Calculated properties

Crystal  Symmetry  Theory  Remark  Magnetic moment per atom [μB/atom]
NiPt2Fe2Mn  P4/mmm, #123  DFT-PBEsol  not the ground state  1.75